DFT results

HSE12s predicts that the (11-20) surface of Al6Cu3Mn (P3m1) (8.2 Å film) (remark: doubtful) has a spin polarisation near the Fermi level of -26.26 %.

hybrid DFT (HSE06) predicts that the (10-11) surface of PdCo4 (R-3m) (4.4 Å film) (remark: doubtful: the cells may be in different spin or electronic states, so their differences needn't come from the stated change) has a net magnetic moment of 1.68 μB per atom.

DFT (LDA) gives the (100) surface of Ag3Au2 (Fdd2) (9.7 Å film) a calculated band gap of 0.00 eV.

DFT-PBEsol predicts that the (100) surface of Pt4La4Sr (I4/m) (19.1 Å film) has a calculated band gap of 0.00 eV.

vdW-DF-C09 gives Ga substituting for Zn in AgZn2MnS4 (I-42m) (1 in 8) (remark: doubtful: it includes the strain energy of another functional's geometry) a substitution energy of -0.30 eV.

hybrid DFT (HSE06) predicts that Au2SbTe (R-3m) (remark: doubtful: it includes the strain energy of another functional's geometry) has a formation energy of 0.01 eV per atom.

r2SCAN+D3(BJ) gives P_Te in WTaS2Te2 (P-6m2) (1 in 8) a lattice constant a of 3.400 Å, a lattice constant c of 13.07 Å, a mean distance from the doped site to its 3 nearest neighbours of 2.375 Å and a change in volume per atom of -1.487 %.

revTPSS gives the (110) surface of SnTiS4 (Imma) (10.0 Å film) a calculated smallest direct gap of 0.974 eV.

hybrid DFT (HSE06) gives a (10-10)-oriented film of GaIn2Mg3Ca3 (about 14 Å thick (on the ordered crystal's own axes), with Sr for the outermost Ca) (remark: doubtful) a density of states within about 0.2 eV of the Fermi level of 0.469 states/eV per atom.

Measurements on undoped MoO3 (Pnma) find a band gap of 2.9 eV (direct). hybrid DFT (HSE06) gives Cr_Mo in MoO3-II (P2_1/m) (1 in 8) a calculated widest gap near the Fermi level of 2.978 eV and a calculated gap between filled and empty levels of 2.978 eV.

DFT-PBEsol predicts that the (110) surface of Ba4SrZn5 (P4/mmm) (11.2 Å film) has a calculated band gap of 0.00 eV.

SevenNet-0 (machine-learned potential) gives TaScO4 (I4_1/a) a volume of 11.3 Å³ per atom.

hybrid DFT (HSE06) predicts that Br_Te (site 1 of 2) in Sc4AsTe3 (I4/mmm) (1 in 12) has a density of states within about 0.4 eV of the Fermi level of 0.431 states/eV per atom.

SOGGA11 gives Hg_Al (site 2 of 3) in Al3In2ScN6 (Cm) (1 in 9) a net spin moment of the cell of 0.990 μB and a largest spin moment on one atom of 0.203 μB.

DFT (LDA) predicts that Sc_Cu[0] in AlZnCuSc (F-43m) (32-atom cell) has a density of states within about 0.4 eV of the Fermi level of 0.426 states/eV per atom.

As measured, HfO2 (phase not stated) has an electron affinity of 2.7 eV. DFT-PBEsol predicts that the (001) surface of rutile HfO2 (P4_2/mnm) (9.6 Å film) has an electron affinity of 2.07 eV.

DFT (r2SCAN) predicts that Mg_Ag[0] in Ag2MgBa4 (P6_3/mmc) (42-atom cell) has a largest shift of a host atom of 0.189 Å.

hybrid DFT (HSE06) gives Ga2InP3 (Pm) a calculated widest gap near the Fermi level of 1.955 eV and a calculated gap between filled and empty levels of 1.955 eV.

DFT (r2SCAN) predicts that Mn substituting for Mg in MgCN2 (R-3m) (1 in 8) has a substitution energy of 1.79 eV.

DFT-PBEsol gives the (010) surface of Al3Fe3Mn2 (Immm) (5.9 Å film) (remark: doubtful) a calculated band gap of 0.00 eV.

DFT (r2SCAN) gives Ag_Zn (next to 2 Pd and 10 Zn) in Zn8Pd (I4/mmm) (1 in 24) a lattice constant a of 8.171 Å, a lattice constant c of 3.785 Å, a mean distance from the doped site to its 12 nearest neighbours of 2.740 Å and a change in volume per atom of 1.052 %.

GAM gives Ag7In3 (C2/m) a volume of 20.4 Å³ per atom.

Stillinger-Weber (force field) gives Hg2Cd3S2Te3 (R3m) a volume of 30.0 Å³ per atom.

hybrid DFT (HSE06) predicts that CuScSe2 (C2/m) has a formation energy of -1.34 eV per atom.

PET-OMat-S (machine-learned potential) predicts that Ru2Mn2ScLuSi4 (C222) has a bulk modulus of 147 GPa.

rVV10 predicts that the (001) surface of Ni2Ir (I4/mmm) (5.1 Å film) (remark: doubtful: it includes the strain energy of another functional's geometry) has a surface energy of 2.42 J/m².

DFT-PBEsol gives Ga_Co in HfCo2Si2 (I4/mmm) (1 in 10) a density of states within about 0.4 eV of the Fermi level of 0.557 states/eV per atom.

r2SCAN+SOC predicts that the (110) surface of InZnRhZr (F-43m) (6.9 Å film) has a density of states within about 0.2 eV of the Fermi level of 0.674 states/eV per atom.

PBEsol+SOC predicts that U_Na[0] in UNa2F6 (P321) (27-atom cell) (remark: doubtful: the moment doesn't fit the electron count, so bands are partly filled on this k-mesh) has a net spin moment of the cell of 9.458 μB, a largest spin moment on one atom of 2.306 μB and a largest orbital moment on one atom, in size of 3.960 μB.

DFT-PBEsol gives Al2AuAgSTe3 (P1) a mean distance from Au to its 4 nearest neighbours of 2.665 Å.

HSE06+D3 gives a two-dimensional crystal of ordered InTe0.5Se0.5 (P6_3mc) (1 layer) a mean electron effective mass of 0.18 electron masses.

hybrid DFT (HSE06) gives SrMoO4 (P21/c) a calculated smallest direct gap of 5.962 eV.